Relaxed structures from a DFT study of interstitial C at the C core of the 90° Shockley partial in SiC (F-43m)

They can include metastable forms and reference structures, such as a clean host or a free molecule. Learned potentials proposed many of the starting structures, and made any amorphous part.

The defect in the dipole's cell (C289Si288, charge +1, net moment 1 μB), relaxed in r2SCAN:
577
Lattice="15.0888 -15.1411 0.0158 16.9147 15.1411 -0.0209 0 0 12.3218" pbc="T T T"
C 15.713 -12.927 0.017
Si 17.464 -12.286 0.016
C 12.058 -10.411 0.017
C 17.396 -10.4 0.01
Si 13.843 -9.774 0.014
C 8.445 -7.884 0.021
C 13.824 -7.881 0.009
Si 15.609 -7.254 0.007
Si 10.243 -7.238 0.007
C 15.643 -5.363 0.005
Si 22.67 -4.825 0.008
Si 6.602 -4.695 0.014
C 22.688 -2.954 0
C 27.835 -2.89 0.009
C 6.526 -2.805 0.009
Si 2.879 -2.196 0.016
Si 14.031 -2.196 0.001
C 2.622 -0.309 0.038
C 14.293 -0.312 0.001
Si 0.822 0.323 0.012
Si 6.055 0.36 0.02
C 16.279 2.213 -0.005
C 27.273 2.162 0.017
Si 29.058 2.838 0.004
Si 12.824 2.901 -0.003
C 18.155 4.733 -0.001
C 23.557 4.67 0.028
C 12.867 4.769 0.002
Si 25.356 5.331 0.01
Si 14.629 5.381 0
Si 19.951 5.352 0.004
C 9.339 7.244 -0.008
C 14.636 7.26 0.003
C 19.968 7.25 0.003
Si 11.101 7.856 0.013
Si 16.401 7.889 -0.001
Si 21.757 7.887 0.008
C 11.074 9.73 0.034
C 16.363 9.778 -0.003
C 21.732 9.787 -0.001
Si 12.823 10.362 0.003
Si 18.13 10.409 -0.004
C 18.033 12.298 -0.01
Si 14.479 12.914 -0.013
Si 24.427 -2.422 0.067
C 24.7 -0.579 0.138
Si 10.914 0.503 0.137
Si 23.544 2.742 0.055
Si 8.815 0.506 1.167
C 25.397 -0.298 1.293
C 20.033 -10.368 1.531
C 16.491 -7.885 1.547
C 21.776 -7.882 1.534
Si 18.26 -7.254 1.543
Si 23.546 -7.294 1.546
C 12.966 -5.35 1.549
C 18.287 -5.372 1.542
Si 20.059 -4.762 1.542
Si 9.368 -4.66 1.51
Si 14.77 -4.728 1.546
C 20.143 -2.875 1.537
C 14.876 -2.835 1.546
C 9.41 -2.732 1.45
Si 11.337 -2.15 1.526
Si 16.692 -2.205 1.535
C 22.206 -0.4 1.516
C 26.802 -0.4 1.507
C 16.936 -0.318 1.521
Si 18.759 0.308 1.489
Si 30.199 0.32 1.532
C 3.265 2.228 1.538
C 13.648 2.222 1.538
C 18.965 2.196 1.524
C 8.451 2.32 1.466
Si 20.799 2.798 1.529
Si 4.987 2.903 1.519
Si 10.201 2.948 1.523
Si 15.424 2.852 1.537
C 15.496 4.74 1.539
C 20.851 4.703 1.541
C 26.254 4.669 1.55
C 10.221 4.798 1.535
Si 6.699 5.4 1.506
Si 11.989 5.385 1.54
Si 17.275 5.369 1.538
C 22.67 7.249 1.55
C 11.987 7.252 1.549
C 17.291 7.261 1.539
Si 13.747 7.877 1.542
Si 19.072 7.891 1.54
C 13.712 9.759 1.544
C 19.042 9.787 1.538
Si 15.465 10.398 1.537
Si 20.823 10.431 1.538
C 15.372 12.287 1.53
Si 17.117 12.932 1.529
C 16.901 14.823 1.527
C 13.06 -12.93 1.56
Si 14.826 -12.291 1.559
C 14.743 -10.404 1.554
Si 11.142 -9.795 1.56
Si 16.511 -9.771 1.55
C 11.133 -7.883 1.551
Si 7.546 -7.23 1.562
Si 12.933 -7.249 1.551
C 23.537 -5.439 1.551
C 7.551 -5.298 1.55
Si 25.28 -4.816 1.608
C 3.827 -2.814 1.56
Si 21.916 -2.293 1.554
Si 26.98 -2.338 1.566
Si 5.613 -2.145 1.572
C 5.341 -0.258 1.617
C 11.756 -0.298 1.588
Si 3.488 0.343 1.569
Si 13.498 0.33 1.555
Si 26.301 2.742 1.576
Si 22.656 5.327 1.564
C 25.237 -2.931 1.666
C 24.395 2.114 1.66
Si 23.861 0.291 2.129
C 9.093 -0.277 2.893
Si 8.602 -2.103 3.023
Si 21.308 0.254 3.036
Si 7.581 2.947 3.015
C 7.582 4.802 3.041
C 15.721 -12.926 3.098
Si 17.472 -12.286 3.098
C 12.062 -10.41 3.098
C 17.399 -10.402 3.09
Si 13.845 -9.774 3.094
Si 19.153 -9.762 3.082
C 8.445 -7.881 3.1
C 13.826 -7.882 3.089
C 19.132 -7.889 3.082
Si 15.61 -7.254 3.087
Si 20.895 -7.278 3.078
Si 10.239 -7.226 3.088
C 15.643 -5.365 3.084
C 20.9 -5.419 3.081
C 10.257 -5.301 3.073
Si 22.663 -4.851 3.09
Si 12.08 -4.701 3.088
Si 17.426 -4.738 3.081
Si 6.654 -4.637 3.096
C 22.666 -3.021 3.092
C 27.854 -2.889 3.105
C 12.163 -2.804 3.095
C 17.527 -2.85 3.077
C 6.648 -2.67 3.095
Si 2.873 -2.198 3.094
Si 14.02 -2.189 3.088
Si 19.312 -2.232 3.074
C 2.632 -0.307 3.094
C 14.293 -0.306 3.107
C 19.53 -0.342 3.052
C 29.359 -0.326 3.067
Si 0.837 0.324 3.083
Si 10.865 0.348 3.09
Si 16.098 0.325 3.079
Si 27.556 0.3 3.089
C 21.667 2.146 3.096
C 11.016 2.239 3.058
C 16.285 2.213 3.073
C 27.276 2.181 3.097
C 5.826 2.351 3.071
Si 18.085 2.842 3.068
Si 29.06 2.841 3.079
Si 12.79 2.857 3.072
C 12.847 4.739 3.078
C 18.16 4.735 3.075
C 23.551 4.689 3.13
Si 25.36 5.337 3.095
Si 9.344 5.4 3.07
Si 14.618 5.365 3.078
Si 19.956 5.358 3.079
C 14.629 7.25 3.08
C 9.339 7.257 3.077
C 19.978 7.263 3.079
Si 11.104 7.857 3.091
Si 16.397 7.884 3.079
Si 21.772 7.905 3.085
C 11.085 9.721 3.111
C 16.36 9.773 3.077
C 21.764 9.828 3.077
Si 12.829 10.362 3.091
Si 18.127 10.407 3.076
C 18.029 12.296 3.07
Si 14.487 12.922 3.072
Si 6.018 0.5 3.219
Si 23.539 2.781 3.2
Si 24.331 -2.33 3.272
C 23.76 -0.499 3.873
Si 8.11 0.51 4.252
C 22.246 -0.509 4.447
C 8.441 2.321 4.55
C 13.055 -12.932 4.642
Si 14.824 -12.294 4.64
C 14.741 -10.405 4.635
C 20.032 -10.364 4.631
Si 11.157 -9.771 4.638
Si 16.51 -9.772 4.631
C 11.142 -7.868 4.628
C 16.489 -7.887 4.627
C 21.779 -7.881 4.618
Si 18.258 -7.257 4.622
Si 23.547 -7.286 4.633
Si 7.545 -7.228 4.641
Si 12.938 -7.244 4.628
C 18.282 -5.379 4.622
C 23.545 -5.429 4.638
C 7.55 -5.3 4.636
C 12.97 -5.35 4.623
Si 20.052 -4.774 4.62
Si 9.365 -4.661 4.625
Si 14.772 -4.729 4.623
C 20.118 -2.901 4.619
C 3.81 -2.833 4.628
C 14.879 -2.84 4.622
C 9.403 -2.734 4.621
Si 21.88 -2.341 4.618
Si 26.963 -2.266 4.64
Si 16.687 -2.205 4.617
Si 5.579 -2.146 4.632
C 26.745 -0.374 4.578
C 16.927 -0.319 4.615
Si 13.434 0.342 4.644
Si 18.72 0.315 4.599
Si 30.206 0.317 4.61
C 3.258 2.228 4.628
C 13.636 2.224 4.617
C 18.946 2.204 4.611
Si 15.422 2.848 4.613
Si 20.771 2.821 4.619
Si 4.983 2.908 4.623
Si 10.196 2.902 4.596
C 15.493 4.737 4.617
C 20.84 4.72 4.623
C 26.286 4.721 4.631
C 10.217 4.769 4.605
Si 6.701 5.398 4.593
Si 11.984 5.374 4.619
Si 17.274 5.366 4.616
C 11.986 7.244 4.627
C 17.29 7.257 4.618
C 22.665 7.261 4.631
Si 13.748 7.87 4.622
Si 19.07 7.886 4.62
C 13.717 9.748 4.623
C 19.038 9.78 4.616
Si 15.467 10.396 4.618
Si 20.817 10.421 4.617
C 15.377 12.286 4.612
Si 17.122 12.931 4.613
C 16.92 14.825 4.607
Si 25.298 -4.822 4.672
C 25.279 -2.965 4.72
Si 11.294 -2.152 4.651
C 5.168 -0.284 4.686
C 11.575 -0.268 4.693
Si 3.426 0.334 4.654
C 24.573 2.156 4.747
Si 26.355 2.824 4.656
Si 22.645 5.348 4.651
Si 25.001 0.276 4.998
C 7.829 -0.285 5.962
Si 21.455 0.261 6.046
Si 19.315 -2.224 6.148
Si 8.321 -2.137 6.095
C 19.599 -0.338 6.099
C 29.371 -0.337 6.145
Si 16.084 0.324 6.149
Si 27.578 0.266 6.115
C 21.681 2.159 6.133
C 5.877 2.255 6.147
Si 7.591 2.932 6.102
C 7.581 4.789 6.126
Si 9.346 5.384 6.144
C 15.718 -12.926 6.182
Si 17.467 -12.284 6.179
C 12.058 -10.412 6.179
C 17.399 -10.397 6.172
Si 13.842 -9.775 6.176
Si 19.151 -9.744 6.164
C 8.443 -7.878 6.182
C 13.824 -7.882 6.17
C 19.137 -7.871 6.163
Si 15.608 -7.254 6.168
Si 20.906 -7.259 6.159
Si 10.242 -7.236 6.169
C 15.64 -5.364 6.166
C 20.925 -5.384 6.162
C 10.271 -5.326 6.154
Si 22.697 -4.793 6.176
Si 6.602 -4.694 6.175
Si 12.089 -4.713 6.164
Si 17.425 -4.736 6.162
C 22.751 -2.906 6.174
C 27.848 -2.913 6.169
C 6.527 -2.804 6.17
C 12.192 -2.822 6.161
C 17.525 -2.847 6.158
Si 2.881 -2.197 6.179
Si 14.028 -2.196 6.162
C 2.629 -0.309 6.204
C 14.289 -0.312 6.162
Si 0.832 0.323 6.182
Si 6.056 0.36 6.181
C 16.276 2.213 6.155
C 27.276 2.16 6.183
C 11.073 2.347 6.152
Si 18.076 2.844 6.152
Si 23.536 2.768 6.222
Si 29.055 2.835 6.169
Si 12.825 2.9 6.157
C 18.153 4.734 6.159
C 23.547 4.689 6.188
C 12.868 4.768 6.16
Si 25.352 5.339 6.171
Si 14.629 5.379 6.16
Si 19.948 5.356 6.164
C 9.341 7.24 6.152
C 14.636 7.259 6.162
C 19.967 7.253 6.163
Si 11.104 7.85 6.171
Si 16.402 7.888 6.16
Si 21.755 7.891 6.169
C 11.082 9.716 6.193
C 16.365 9.775 6.159
C 21.732 9.79 6.16
Si 12.828 10.356 6.163
Si 18.131 10.408 6.158
C 18.036 12.296 6.155
Si 14.478 12.908 6.152
Si 24.519 -2.323 6.313
Si 10.915 0.502 6.298
C 25.067 -0.5 6.77
Si 8.816 0.504 7.328
C 26.588 -0.494 7.503
C 9.41 -2.732 7.612
C 22.132 -0.384 7.615
C 8.451 2.318 7.627
C 13.06 -12.934 7.72
Si 14.823 -12.293 7.72
C 14.741 -10.405 7.715
C 20.033 -10.369 7.692
Si 11.134 -9.8 7.718
Si 16.51 -9.771 7.711
C 11.13 -7.885 7.712
C 16.491 -7.885 7.707
C 21.776 -7.886 7.695
Si 12.93 -7.252 7.711
Si 18.26 -7.253 7.703
Si 23.545 -7.301 7.704
Si 7.545 -7.227 7.723
C 23.541 -5.453 7.709
C 12.964 -5.352 7.709
C 18.287 -5.372 7.701
C 7.55 -5.297 7.712
Si 20.059 -4.759 7.699
Si 9.367 -4.659 7.672
Si 14.767 -4.729 7.707
C 20.136 -2.873 7.69
C 3.828 -2.815 7.722
C 14.872 -2.836 7.707
Si 21.905 -2.277 7.694
Si 26.965 -2.332 7.715
Si 11.337 -2.15 7.688
Si 16.684 -2.205 7.697
Si 5.614 -2.145 7.734
C 16.925 -0.318 7.686
Si 3.491 0.342 7.733
Si 13.499 0.33 7.719
Si 18.742 0.312 7.658
Si 30.186 0.314 7.688
C 3.266 2.227 7.701
C 13.648 2.222 7.699
C 18.956 2.2 7.686
Si 26.268 2.732 7.718
Si 20.787 2.808 7.69
Si 4.987 2.902 7.681
Si 10.202 2.946 7.684
Si 15.424 2.851 7.699
C 15.495 4.74 7.701
C 20.845 4.711 7.702
C 26.244 4.667 7.705
C 10.221 4.794 7.695
Si 22.65 5.337 7.726
Si 6.699 5.398 7.667
Si 11.99 5.38 7.7
Si 17.275 5.369 7.7
C 11.989 7.244 7.708
C 17.291 7.26 7.702
C 22.667 7.255 7.711
Si 13.748 7.873 7.704
Si 19.072 7.89 7.703
C 13.713 9.752 7.707
C 19.042 9.786 7.7
Si 15.465 10.395 7.699
Si 20.823 10.43 7.7
C 15.372 12.281 7.693
Si 17.114 12.929 7.693
C 16.895 14.821 7.691
Si 25.29 -4.849 7.767
C 25.265 -3.007 7.845
C 5.343 -0.258 7.779
C 11.757 -0.299 7.75
C 24.373 2.109 7.802
Si 23.876 0.235 7.962
C 9.093 -0.277 9.055
Si 27.42 0.269 9.133
Si 19.151 -9.764 9.243
C 13.823 -7.887 9.25
C 19.13 -7.892 9.242
Si 15.607 -7.256 9.247
Si 20.892 -7.281 9.237
Si 10.237 -7.228 9.248
C 15.641 -5.367 9.244
C 20.896 -5.423 9.238
C 10.256 -5.302 9.235
Si 22.66 -4.859 9.237
Si 12.08 -4.702 9.249
Si 17.425 -4.737 9.24
C 22.663 -3.033 9.224
C 17.526 -2.849 9.236
Si 19.311 -2.226 9.227
Si 8.602 -2.104 9.184
C 19.538 -0.337 9.21
C 29.285 -0.336 9.189
Si 0.833 0.323 9.241
Si 16.101 0.324 9.248
Si 21.328 0.264 9.161
C 11.016 2.238 9.22
C 16.285 2.213 9.238
C 21.655 2.154 9.249
C 27.248 2.163 9.233
C 5.826 2.349 9.232
Si 18.085 2.841 9.234
Si 29.041 2.824 9.23
Si 7.581 2.944 9.176
Si 12.79 2.856 9.235
C 12.846 4.739 9.241
C 18.16 4.735 9.239
C 7.581 4.799 9.201
Si 9.344 5.395 9.231
Si 14.618 5.365 9.241
Si 19.956 5.357 9.244
C 9.338 7.248 9.237
C 14.628 7.249 9.244
C 19.978 7.263 9.243
Si 16.396 7.883 9.242
Si 21.772 7.905 9.249
C 16.36 9.771 9.24
C 21.764 9.828 9.24
Si 18.126 10.405 9.238
C 18.028 12.295 9.232
Si 14.467 12.915 9.224
C 15.72 -12.927 9.259
Si 17.471 -12.287 9.259
C 12.052 -10.421 9.256
C 17.397 -10.404 9.251
Si 13.838 -9.78 9.253
C 8.443 -7.884 9.261
Si 6.654 -4.637 9.258
C 27.843 -2.901 9.266
C 12.163 -2.804 9.258
C 6.648 -2.671 9.257
Si 2.871 -2.199 9.255
Si 14.02 -2.19 9.251
C 2.63 -0.308 9.255
C 14.295 -0.306 9.273
Si 10.865 0.347 9.252
Si 23.519 2.772 9.321
C 23.544 4.687 9.284
Si 25.352 5.332 9.25
Si 11.107 7.84 9.253
C 11.09 9.693 9.273
Si 12.825 10.357 9.251
Si 24.343 -2.361 9.363
Si 6.019 0.499 9.381
C 23.826 -0.529 9.73
Si 8.11 0.51 10.414
C 22.311 -0.518 10.527
Si 21.887 -2.344 10.74
C 26.726 -0.371 10.731
Si 30.17 0.314 10.742
C 8.441 2.32 10.711
C 13.043 -12.936 10.793
Si 14.817 -12.298 10.796
C 14.737 -10.409 10.794
C 20.03 -10.367 10.792
Si 11.154 -9.777 10.796
Si 16.507 -9.775 10.791
C 11.141 -7.873 10.788
C 16.487 -7.889 10.788
C 21.775 -7.886 10.778
Si 18.256 -7.259 10.782
Si 23.543 -7.295 10.79
Si 7.545 -7.232 10.802
Si 12.936 -7.247 10.788
C 12.97 -5.352 10.784
C 18.28 -5.379 10.781
C 23.535 -5.44 10.793
C 7.55 -5.303 10.797
Si 20.05 -4.775 10.775
Si 25.292 -4.846 10.816
Si 9.365 -4.662 10.787
Si 14.773 -4.729 10.784
C 25.26 -2.991 10.845
C 20.121 -2.898 10.767
C 3.81 -2.833 10.789
C 14.883 -2.84 10.784
C 9.403 -2.735 10.782
Si 26.943 -2.273 10.786
Si 11.294 -2.153 10.813
Si 16.695 -2.205 10.78
Si 5.578 -2.146 10.793
C 5.167 -0.284 10.847
C 16.943 -0.319 10.782
Si 3.425 0.334 10.813
Si 13.434 0.342 10.808
Si 18.748 0.312 10.764
C 3.257 2.227 10.788
C 13.636 2.224 10.78
C 18.952 2.202 10.777
Si 15.422 2.849 10.776
Si 20.776 2.813 10.779
Si 26.347 2.815 10.799
Si 4.982 2.907 10.783
Si 10.196 2.902 10.758
C 15.493 4.737 10.78
C 20.843 4.714 10.789
C 26.281 4.711 10.788
C 10.217 4.768 10.767
Si 22.648 5.339 10.81
Si 6.699 5.394 10.752
Si 11.983 5.372 10.784
Si 17.274 5.365 10.779
C 11.985 7.241 10.794
C 17.289 7.256 10.781
C 22.666 7.255 10.794
Si 13.746 7.87 10.786
Si 19.071 7.885 10.782
C 13.712 9.751 10.789
C 19.038 9.779 10.778
Si 15.464 10.397 10.779
Si 20.817 10.421 10.778
C 15.369 12.289 10.769
Si 17.115 12.931 10.769
C 16.897 14.824 10.755
C 11.574 -0.268 10.855
Si 24.934 0.29 10.874
C 24.554 2.148 10.864
C 7.828 -0.285 12.124
Si 21.552 0.247 12.209
Si 27.602 0.285 12.242
Si 19.148 -9.748 12.324
C 19.131 -7.877 12.323
Si 20.897 -7.269 12.318
C 20.907 -5.401 12.321
C 10.272 -5.328 12.314
Si 12.09 -4.713 12.324
Si 17.429 -4.736 12.322
C 12.194 -2.822 12.322
C 17.537 -2.846 12.319
Si 19.335 -2.225 12.307
Si 8.321 -2.138 12.256
C 19.657 -0.344 12.264
C 29.376 -0.333 12.301
Si 16.091 0.324 12.31
C 21.702 2.144 12.296
C 5.877 2.255 12.308
C 11.072 2.348 12.313
Si 18.08 2.842 12.313
Si 7.59 2.933 12.264
C 7.58 4.79 12.287
Si 9.345 5.386 12.306
